Simulation summary

InGaZnO4 in the amorphous state, O atom (bonded to 1 In and 3 Zn; 3.08 Å from the defect) at interstitial H (charge +1; as a hydroxyl; nearest metals Ga at 2.5 Å, In at 2.6 Å, In at 2.7 Å, In at 2.9 Å and Ga at 2.9 Å) / r2SCAN meta-GGA (remark: such values missed their lab check; a learned potential made the glass; includes a lasting rearrangement of the glass) / quadrupole coupling C_Q of ¹⁷O -1.09 MHz / field-gradient asymmetry η 0.37